DFT-r2SCAN gives Ti2W7 (space group P-3m1, no. 164) (using the Hf2W7 cell parameters) a computed energy band gap of 0.0 eV.
r2SCAN-L gives LiYbPb (space group P-6m2, no. 187) a DOS within ~0.2 eV of EF of 0.356 states/eV per atom.